DFT results

With DFT (PBEsol), we obtain for a (11-20)-oriented surface of InGa2ScN4 [P3m1] (6.7 Å film) a γ_surf of 1.41 J/m^2.
Calculations on a (10-10)-oriented surface of ZnTe [P63mc] (7.4 Å film) with DFT (PBEsol) yield an electron affinity of 3.75 eV. Experimentally, ZnTe (F-43m) has an electron affinity of 3.5 eV (approximate value).
Calculations on ZrSSe [P3m1] with PBE+D3(BJ) yield an atomic volume of 23.1 Å^3/atom.
With HSE06 hybrid DFT, we obtain for W4Se7Te [Cm] a computed widest band gap in the vicinity of the Fermi level of 1.312 eV and a computed occupied-unoccupied gap of 1.312 eV.